When the (11-20) surface of SrTiO3 (R-3) (10.7 Å film) is calculated with HISS, the calculated bandgap energy is 6.01 eV. When bulk SrTiO3 (perovskite) is measured, the band gap is 3.2 eV (approximate value).